DFT results

* Ba5SrS5O (Cm): r2SCAN meta-GGA volume 30.3 A^3/atom
* monoclinic Sc2AlNbO7 (Cm), neutral niobium-on-scandium antisite (Nb_{Sc}), 33-atom cell: HSE06 hybrid DFT calculated maximum gap around the Fermi energy 3.805 eV, calculated electronic gap between occupied and empty levels 1.668 eV, net spin magnetic moment per cell 2 μB, maximum spin magnetic moment on a single atom 1.084 μB
* rhombohedral Ca2AuO2Br(11-20) (R-3m), 7.5 Å film: DFT (PBEsol) surface energy σ 0.70 J m-2
* monoclinic CoCu7Al2 (Pm): PET-OMat-S (machine-learned potential) Voigt–Reuss–Hill shear modulus 44.98 GPa, Hill-averaged Young's modulus 121.1 GPa, maximum phonon frequency at Γ (simulation cell) 441.2 cm-1, formation energy referenced to the R-3m phases of Cu4Al and Co4Al 15.74 meV/atom, polycrystalline Poisson's ratio ν (Hill average) 0.346, polycrystalline longitudinal sound velocity 5.045 km s⁻¹
* tetragonal SnZnHg2S4 (P-42m): r2SCAN+rVV10 calculated Eg 0.28 eV
* tetragonal Fe2CoNi4 (I4/mmm): MACE-MPA-0 (machine-learned potential) volume 11.3 A^3/atom
* tetragonal SrCa2Au3(110) (P4/mmm), 12.9 Å film: PET-MAD-S 1.6 (machine-learned potential) surface energy σ 0.66 J m-2
* FePt2 (P63/mmc), (10-10) surface, 14.9 Å film: r2SCAN meta-GGA surface energy σ 1.78 J m-2